PBEsol ΔSCF on r2SCAN geometries predicts that a H–P defect pair (H_i–P_Si) in tetragonal ZrSiO4 [I4_1/amd, no. 141] (charge 0, atom: O with 1 P at 1.63 Å and 2 Zr at 2.13 to 2.19 Å, 1.6 Å from the defect) (remark: such values missed their lab check) has an O 1s core-level binding energy shift from the defect-free crystal of 0.13 eV.
HSE06 ΔSCF on r2SCAN geometries gives an O atom (neighbours Ga at 1.93 Å (which has 4 O), Ga at 2.01 Å (4 O), Zn at 2.10 Å (4 O), Zn at 2.12 Å (4 O); 2.54 Å from the defect) at an O vacancy (charge +2; the missing O was bonded to 2 Ga and 1 Zn; nearest metals Ga at 2.0 Å, Ga at 2.4 Å, Zn at 2.9 Å, Ga at 3.0 Å and Zn at 3.7 Å) in amorphous ternary oxide containing gallium and zinc in a mole ratio of 2 to 1 (remark: not checked against measurements; a learned potential made the glass; includes a lasting rearrangement of the glass; without the cell's charged background, about 0.2 eV higher per unit of positive charge) an O 1s BE shift vs. mean O BE of the defect-free film of 1.17 eV.
HSE06 ΔSCF gives an O atom (bonded to 1 Si at 1.62 Å and 2 Al at 1.81 to 2.09 Å; 3.1 Å from the defect's centre; 3.1 Å into the amorphous Al2SiO5 from the interface at the Ga face (0001) of GaN) at a Ga dangling bond (backed by three N) with added OH (charge 0; 0.2 Å into the amorphous Al2SiO5 from the interface at the Ga face (0001) of GaN) in a stack of (0001) GaN capped with Al2SiO5 (remark: atoms' shifts narrowly missed their lab check; one small model of the interface) an O 1s BE shift vs. the same atom without the defect of 0.47 eV.
LAK ΔSCF on r2SCAN geometries gives the O atom (of those within 4 Å) whose 1s level changes most at an O vacancy holding one H (charge -1; with two electrons trapped on metals) in amorphous In-Ga-Zn-O (In:Ga:Zn = 2:1:2) (remark: not checked against measurements; a learned potential made the glass; without the cell's charged background, about 0.2 eV higher per unit of positive charge; most sites may ionize in a larger cell; some sites aren't minima in HSE06; some sites include a lasting rearrangement of the glass; most sites are probably less stable than at charge +1) a ΔBE(O 1s) vs. the defect-free film's O mean, avg. of the 3 sites bonded to 1 In + 3 Zn of -0.56 eV.
PBEsol ΔSCF on HSE06 geometries predicts that an O atom (bonded to 2 Si at 1.59 to 1.70 Å with an angle of 161°; 2.4 Å from the defect's centre; 0.4 Å into the Si0.75Ge0.25 from the interface) at a Ge vacancy (charge 0; 2.1 Å into the Si0.75Ge0.25 from the interface) in a stack of SiO2/Si0.75Ge0.25(001) stack with the Si0.75Ge0.25 coherently strained to silicon (remark: atoms' shifts narrowly missed their lab check; one small model of the interface; the alloy is an ordered stand-in) has an O 1s BE shift vs. the same atom without the defect of -0.76 eV, an initial-state component of the O 1s CLS vs. the same atom in the defect-free cell of -0.51 eV and a final-state (screening) contribution to the O 1s binding energy shift relative to the same atom in the defect-free structure of -0.25 eV.
PBEsol ΔSCF on HSE06 geometries predicts that an O atom (bonded to 2 Ge at 1.72 to 1.79 Å with an angle of 136°; 4.2 Å from the defect's centre; 1.5 Å into the amorphous GeO2 from the interface) at interstitial H (charge -1; 3.9 Å into the amorphous GeO2 from the interface) in a stack of GeO2/Ge(001) (remark: atoms' shifts narrowly missed their lab check; one small model of the interface; a bond of the stack has broken) has an oxygen 1s binding energy minus its average over the interior of the amorphous GeO2 lacking the defect of -0.95 eV, an O 1s ΔBE (initial-state part, ref. mean BE inside a-GeO2 without the defect) of -0.40 eV and an O 1s final-state shift, referenced to the mean peak position in the interior of the pristine amorphous GeO2 of -0.55 eV.
PBEsol ΔSCF on HSE06 geometries gives an O atom (bonded to 1 Si at 1.67 Å and 2 Hf at 2.03 to 2.25 Å; 2.9 Å from the defect's centre; 0.2 Å into the amorphous SiO2 from the interface) at an O vacancy with added F (charge +1; 1.2 Å into the amorphous HfO2 from the interface) in a stack of amorphous HfO2 on amorphous SiO2 (remark: atoms' shifts narrowly missed their lab check; one small model of the interface; includes a wider rearrangement of the stack) an O 1s BE shift vs. the same atom without the defect of 0.40 eV, an initial-state component of the O 1s CLS vs. the same atom in the defect-free cell of 0.37 eV and a final-state (screening) contribution to the O 1s binding energy shift relative to the same atom in the defect-free structure of 0.03 eV.
HSE06 ΔSCF on r2SCAN geometries gives the O atom (of those within 4 Å) whose 1s level changes most at interstitial H (charge -1) in amorphous Ga-Zn oxide (Ga:Zn = 1:5) (remark: not checked against measurements; a learned potential made the glass; without the cell's charged background, about 0.2 eV higher per unit of positive charge; some sites include a lasting rearrangement of the glass; most sites probably have a lower form) a mean O 1s core-level binding-energy shift over 27 sites (relative to the O mean in the defect-free film) of -0.35 eV, a lowest of 27 site-resolved oxygen 1s binding-energy shifts, with the oxygen mean in the defect-free film taken as zero of -1.08 eV, an O 1s chemical shift with respect to the average O 1s binding energy in the defect-free film, highest of 27 sites of 0.79 eV, a ΔBE(O 1s) vs. the defect-free film's O mean, avg. of the 7 sites bonded to 1 Ga + 3 Zn of 0.12 eV, an O 1s core-level shift (CLS) averaged over the 6 sites with 3 Zn as bonded neighbours and referenced to the mean O binding energy in the defect-free film of -0.84 eV and an O 1s core-level shift (CLS) averaged over the 9 sites with 4 Zn as bonded neighbours and referenced to the mean O binding energy in the defect-free film of -0.50 eV.
LAK ΔSCF on r2SCAN geometries predicts that an O atom (of a hydroxyl; neighbours Zn at 2.05 Å (which has 4 O), Zn at 2.15 Å (4 O), In at 2.30 Å (5 O); H at 0.970 Å; 0.97 Å from the defect) at interstitial H (charge -1; as a hydroxyl; nearest metals Zn at 2.6 Å, Zn at 2.7 Å, Ga at 2.7 Å, In at 2.8 Å and Ga at 2.9 Å) in amorphous In-Ga-Zn-O (In:Ga:Zn = 1:3:2) (remark: a learned potential made the glass; metals trap two of the electrons, and in HSE06 such forms are almost never as stable as charge +1; without the cell's charged background, about 0.2 eV higher per unit of positive charge) has an O 1s BE shift vs. mean O BE of the defect-free film of 0.55 eV.
LAK ΔSCF on r2SCAN geometries gives an O atom (of a hydroxyl; neighbours Ga at 1.94 Å (which has 4 O), Zn at 2.03 Å (4 O), Zn at 2.28 Å (5 O); H at 0.986 Å; 0.99 Å from the defect) at interstitial H (charge -1; as a hydroxyl; nearest metals Zn at 2.4 Å, Ga at 2.4 Å, Zn at 2.4 Å, Zn at 2.7 Å and Ga at 3.1 Å) in amorphous In-Ga-Zn-O (In:Ga:Zn = 2:1:3) (remark: a learned potential made the glass; it may ionize in a larger cell; metals trap two of the electrons, and in HSE06 such forms are almost never as stable as charge +1; without the cell's charged background, about 0.2 eV higher per unit of positive charge) an O 1s BE shift vs. mean O BE of the defect-free film of 2.00 eV.
r2SCAN ΔSCF gives a B–B defect pair (B_Mg–B_Mg) in MgO (charge +2, atom: O with 1 B at 1.38 Å and 3 Mg at 2.07 to 2.15 Å, 1.4 Å from the defect) (remark: such values missed their lab check) an O 1s core-level binding energy shift from the defect-free crystal of 2.23 eV, an initial-state contribution to the O 1s core-level shift relative to the perfect crystal of 1.95 eV and a screening contribution to the O 1s binding-energy shift with respect to the pristine crystal of 0.28 eV.
RPBE ΔSCF on r2SCAN+rVV10 geometries predicts that an O atom (bonded to S, and to Ti of the surface; one of 2 alike) of intact adsorbed SO2 on bare TiN (100) substrate (coverage = 0.86/nm2) (remark: not checked against measurements) has a ΔBE(O 1s) vs. O bonded to S in SO2(g) (adsorbate-free surface work function Φ added) of -6.28 eV.